Task: estimate the r2SCAN on HSE06 geometries result for a substitutional Fe impurity at the Si site in 3C-CSi (F$\bar{4}$3m) (3C polytype, charge +1, spin 1/2, about D2d symmetry, nucleus: C with 4 Si at 1.89 Å, 4.74 Å from the atom with the most spin, mean of 8 alike) (remark: the ground state is unsure; may be spin-contaminated).
Answer: local spin population from Voronoi analysis -0.006 electrons

Task: estimate the HSE06 on r2SCAN geometries result for a Ga atom (with a share of the trapped electrons; neighbours O at 1.88, 1.89 and 1.96 Å; nearest metal Ga at 2.41 Å; 2.7 Å from the defect) at interstitial H (charge -1; as a hydroxyl; nearest metals Ga at 2.3 Å, Ga at 2.5 Å, Ga at 2.6 Å, Ga at 2.7 Å and Ga at 2.7 Å) in a-InGaO (In:Ga = 1:5) (remark: such values missed their lab check; a learned potential made the glass; metals trap two of the electrons, and in HSE06 such forms are almost never as stable as charge +1; includes a lasting rearrangement of the glass).
Answer: C_Q(⁷¹Ga) -31.8 MHz and η$_Q$ 0.25

Q: What does r2SCAN+rVV10 give for one Ar atom in amorphous La$_2$Si$_2$O$_7$ network (at one cell's bottleneck, in a ring of 4 La, 1 Si and 5 O atoms, centred 1.68 Å from the nearest atom of the undisturbed glass, closest contact Ar to O 2.60 Å, at the transition state) (remark: a learned potential made the glass; bonds of the glass change; one of the path's saddles is unconfirmed, so the barrier may be too low)?
A: The ω$_{harm}$ of the guest (highest mode, fixed host) is 270 1/cm and the 2nd highest harmonic frequency of the guest (host atoms fixed) is 180 1/cm.

Q: What does RPBE//rev-vdW-DF2 give for the reaction Cu(hfac)(cod)* → Cu(cyclo[CH2CH2CHCHCH2CHCHCH])(hfac)* + H* on Al-terminated θ-CuAl2(001) precovered with 13.7 H per nm² (1.83 nm² cell, cod: 1,5-cyclooctadiene, hfac: hexafluoroacetylacetonate) (remark: the surface itself rearranges; the layer rearranges into a higher form than its reference, and a lower one may exist; may include a further rebuilding of the surface; it binds differently on the clean surface)?
A: The transition-state energy relative to that on the clean surface, both referenced to the gas phase is 1.28 eV.

Q: What does ωB97X-D3(BJ) give for the reaction of MoO$_2$I$_2$ with SiHCl$_3$ to form MoO$_2$(SiCl$_3$)I and HI in the gas phase (remark: a species has a lower, rearranged form)?
A: The Mo-Si distance (new bond, first product) is 2.53 Å, the Mo-Si Mayer BO (bond formed, product 1) is 0.89 and the Hirshfeld stockholder charge on the first product's molybdenum atom is 0.70 e.

Task: estimate the PBE0-D3(BJ)//ωB97X-D3(BJ) result for the gas-phase reaction MoOCl$_4$ + PH$_3$ → MoO(PH$_2$)Cl$_3$ + HCl (remark: the same calculation in ωB97M-V missed its lab check on transition metals' reaction enthalpies).
Answer: reaction enthalpy ΔH$_r$ (298 K) 25.6 kJ mol⁻¹

Q: What does ωB97M-V/C-PCM//B3LYP-D4 give for the aqueous cleavage of the Si-O bond of Si(C(CH3)3)(CH3)2-OSiH3 (a cluster model of a silylated oxide or low-k film) by F⁻ (3 added explicit waters, c(etchant) = 1 mol/L, along the associative path) (remark: this method missed its lab check; the change with temperature is unreliable)?
A: The log10 of the per-bond transition state theory rate in s⁻¹ at 80 °C in 1 M etchant is -4.3.

Task: estimate the HSE06 ΔSCF on r2SCAN geometries result for an O atom (neighbours Ga at 1.86 Å (which has 4 O), Ga at 1.86 Å (5 O), Zn at 1.93 Å (4 O)) in amorphous InGaZnO4 (cooled at 3 K/ps) (defect-free, quenched sample 6) (remark: not checked against measurements; a learned potential made the glass).
Answer: O 1s core-level binding energy shift relative to the O average in the defect-free film 0.13 eV

Q: What does r2SCAN+rVV10 give for an isolated Bi adatom on H-terminated Si(100)-(2×1) (one H per dimer atom)?
A: The nearest H neighbor distance in the transition-state geometry of the most favorable hop is 2.01 Å, the h$_{TS}$ of the easiest hop (zero at the clean surface's outermost atom) is 0.56 Å, the net Bader charge at the saddle point of the lowest-energy hopping path is 0.15 e and the absolute value of the Hirshfeld-projected spin moment on the adatom, easiest-hop TS is 0.20 μB.

Task: estimate the PBEsol on rescaled r2SCAN geometries result for a freestanding 2.98-nm-thick (001)-oriented thin film of orthorhombic Si$_2$Ti (Fddd) (14-atomic-layer slab with an ordered overlayer of 5.1 H atoms per nm² adsorbed on its upper surface, axes chosen so that a < b < c) (remark: not checked against measurements).
Answer: adsorption energy per H atom relative to ½ H$_2$ (negative = bound, no ZPE) -0.23 eV

Task: estimate the RPBE on r2SCAN geometries result for K_i in amorphous Cu$_{50}$Zr$_{50}$ (seeded in the largest open-volume sites and relaxed, site-averaged) (remark: not checked against measurements; a learned potential made the glass).
Answer: formation energy in the K-rich limit (bulk K reference) 3.77 eV and solution energy at the transition state of the lowest-barrier hop (bulk K reference) 4.60 eV

Task: estimate the r2SCAN+rVV10 result for the clean (111) surface of Cu$_2$O following HBr adsorption to a coverage of 7.3 molecules/nm² (1.24 nm² surface cell) (remark: a rebuilt layer, which a real surface needn't reach).
Answer: initial-state mean Bader charge of the surface oxygen atoms that go on to bond 1 added H -1.10 e, mean Bader charge of surface O bonded to 1 added H, after modification -1.18 e, initial mean bond distance to back-bonded Cu neighbors, intact bonds, for surface O that takes up 1 added H 1.821 Å and final mean length of surviving O–Cu back bonds at surface O coordinated by 1 added H 1.924 Å